Formula; Space group; System; Theory; E_vac − EF [eV]
(111) intermetallic Ta5Mo4Fe surface; P4/mmm, no. 123; -; r²SCAN; 4.5
Zr3Si; P42/n; (201) surface; r²SCAN; 3.5